Task: estimate the AM05 result for YGaF6 [Fm-3m].
Answer: Voigt-Reuss-Hill Poisson ratio ν_VRH 0.323, longitudinal sound speed in the polycrystalline material 6.396 km/s, polycrystalline transverse sound velocity 3.272 km/s and θD^el 424.7 K

Task: estimate the r²SCAN result for Pd7Pb [No. 225] (on the lattice of Ag7Pb).
Answer: Voigt-Reuss-Hill Poisson ratio ν_VRH 0.389, longitudinal sound speed in the polycrystalline material 2.672 km/s, polycrystalline transverse sound velocity 1.137 km/s and θD^el 144.5 K

Task: estimate the r²SCAN result for PtNi [No. 59].
Answer: Voigt-Reuss-Hill Poisson ratio ν_VRH 0.355, longitudinal sound speed in the polycrystalline material 4.554 km/s, polycrystalline transverse sound velocity 2.156 km/s and θD^el 305.4 K

Task: estimate the r²SCAN result for KHgBr3 [No. 221].
Answer: Voigt-Reuss-Hill Poisson ratio ν_VRH 0.356, longitudinal sound speed in the polycrystalline material 2.928 km/s, polycrystalline transverse sound velocity 1.383 km/s and θD^el 142.7 K

Q: What does GGA-PBEsol give for Ba3InO [Pm-3m]?
A: The Voigt-Reuss-Hill Poisson ratio ν_VRH is 0.293, the longitudinal sound speed in the polycrystalline material is 3.249 km/s, the polycrystalline transverse sound velocity is 1.758 km/s and the θD^el is 184.4 K.

Q: What does r²SCAN give for Cr6GaP [No. 200]?
A: The Voigt-Reuss-Hill Poisson ratio ν_VRH is 0.253, the longitudinal sound speed in the polycrystalline material is 7.786 km/s, the polycrystalline transverse sound velocity is 4.478 km/s and the θD^el is 659.5 K.

Task: estimate the HSE result for ordered Hf3Sn0.5Si0.5 [No. 200] (on the lattice of Hf6WSi).
Answer: Voigt-Reuss-Hill Poisson ratio ν_VRH 0.324, longitudinal sound speed in the polycrystalline material 3.973 km/s, polycrystalline transverse sound velocity 2.028 km/s and θD^el 248.0 K

Q: What does r²SCAN give for LuCu6Se8 [No. 225]?
A: The Voigt-Reuss-Hill Poisson ratio ν_VRH is 0.395, the longitudinal sound speed in the polycrystalline material is 3.904 km/s, the polycrystalline transverse sound velocity is 1.627 km/s and the θD^el is 184.7 K.